DFT results

formula, system, theory, remark, "vertical charge-transition level from +2 to +1, measured from the m-HfO2 valence-band maximum [eV]", "vertical charge-transition level from +1 to +2, measured from the m-HfO2 valence-band maximum [eV]", "1D configuration coordinate offset ΔQ, charge states +2/+1 [amu^½ Å]"
an O vacancy near the interface of monoclinic HfO2(001) on amorphous SiO2, "3.5 Å into the monoclinic HfO2 from interface 2, at a site bonded to 3 Hf", HSE06, one site in one model; the defect moves or rebonds away from this site; a nearby site is lower; a lower state of another sort isn't counted; this method missed its lab check; includes rebonding, 4.88, 2.16, 11.8